DFT results

formula  space group  functional  lowest optical phonon frequency at Γ (imaginary shown as negative) [cm^-1]
Ca₂Rh₃Zn  R-3m, no. 166  DFT-HSE06  83.21
Ti4CoP  I422  PET-OMat-S (machine-learned potential)  92.37